DFT results

| formula | case | method | remark | result |
|---|---|---|---|---|
| CF2* dissociation to CF* + F* at the (111) surface of iridium | - | rev-vdW-DF2 | not checked against measurements | ΔrE for separately adsorbed species -0.57 eV |
| decomposition of adsorbed CH3OH to adsorbed CH3 and adsorbed OH on the Ru(0001) surface | - | optB88-vdW//rev-vdW-DF2 | not checked against measurements | ΔrE for separately adsorbed species -0.83 eV |
| the reaction CH2C(C)O* + O* → CHC(C)O* + OH* on Mo(321) | - | RPBE//rev-vdW-DF2 | not checked against measurements | ΔrE for separately adsorbed species 0.33 eV |
| otherwise clean Si(001)-2×1, with one C atom in the nearest like top site that isn't bonded to the site | reaction SiH2* → SiH* + H* (decomposition of an adsorbed fragment; the group's H moves to a surface Si atom that is bonded to its site) bridging neighbouring atoms of two dimers in one row (Si and Si), 2.36 nm² cell | rev-vdW-DF2//r²SCAN+rVV10 | not checked against measurements; a state with two lone dangling bonds may have a lower, spin-polarized form | reaction energy ΔE -0.13 eV |
| elementary step CHCHCHCHCHCH* → CHCHCHCHCHC* + H* on the Al-terminated (110) surface of γ-TiAl | - | r²SCAN+rVV10//rev-vdW-DF2 | not checked against measurements; the slab's lower magnetic state isn't used | ΔrE for separately adsorbed species -0.65 eV |
| monoclinic ZrO2(-111) ALD starting surface with 4.5 bridging hydroxyls (OH) per nm² | reaction O-Zr(NMe2)3* + O3 → O-Zr(NMe2)2(NMeCH2-OOOH)* (oxidant's insertion; following O-H* + Zr(NMe2)4 → O-Zr(NMe2)3* + HNMe2; the grafted Zr is bonded to two O of the surface), 1.33 nm² cell | r²SCAN+rVV10 | not checked against measurements | reaction energy ΔE, separated reactants → product -2.25 eV; reaction energy at the most stable site found, from separated reactants to product -2.66 eV |
| clean silicon (001) surface with a 2×1 reconstruction | reaction NH3(g) → NH2* + H* (dissociative adsorption) at neighbouring atoms of two dimers in one row (bare Ge and bare Ge), 2.36 nm² cell | rev-vdW-DF2//r²SCAN+rVV10 | not checked against measurements; a state with two lone dangling bonds may have a lower, spin-polarized form | reaction energy ΔE, separated reactants → product -0.48 eV |
| OH-terminated a-Al2O3 (7.2 groups/nm²) following O–H* + Ru(tmm)(CO)3(g) → O–Ru(CO)3(tmm·H)* | reaction Ru(CO)3(tmm·H)* + H2 → Ru(CO)2(tmm·H)(H2)* + CO, 1.11 nm² cell | optB88-vdW//r²SCAN+rVV10 | not checked against measurements; one patch of a glass that a learned potential made; the precursor's own reaction is doubtful; the slab has a lower form | ΔE, separated reactants → adsorbed products 0.94 eV; energy of the separated products relative to the separated reactants 1.19 eV; desorption energy E_des of the gas-phase product 0.25 eV |
| bare TiN(100) slab | reaction MoO2Cl2 → MoO2Cl* + Cl* at a full inhibitor layer of butanal (bound by butanal → C4H7O* + ½ H2; 5.6 per nm²), 1.78 nm² cell | rev-vdW-DF2//r²SCAN+rVV10 | not checked against measurements | ΔE, separated reactants → adsorbed products -0.56 eV |
| amorphous SiO2 with 4.1 × 10¹⁴ Si-CH3 groups/cm² | etch step (*O)3Si(CH3) + HF(g) → (*O)2SiF(CH3) + *OH (HF breaking the Si-O back bond), at the Si that starts bonded to O at 1.61, O at 1.64, O at 1.66 and C at 1.84 Å, whose 1.66 Å bond breaks, 1.45 nm² cell | HSE06-D3(BJ)//r²SCAN+rVV10 | not checked against measurements; may include the release of crowding strain; one patch of a glass that a learned potential made; one site of one small amorphous model | ΔE (separated reactants → product) -1.58 eV |
| decomposition of adsorbed Rh(CO)4 to adsorbed Rh(CO)3 and adsorbed CO on the Rh(111) surface | - | optB88-vdW//rev-vdW-DF2 | this method puts whole depositions too far uphill; a ligand is bound by another atom than usual | ΔrE for separately adsorbed species -0.52 eV |
| reaction C2H6* → 2 CH3* on N-terminated ε-TaN(10-11) | - | RPBE//rev-vdW-DF2 | not checked against measurements | ΔrE for separately adsorbed species -0.69 eV |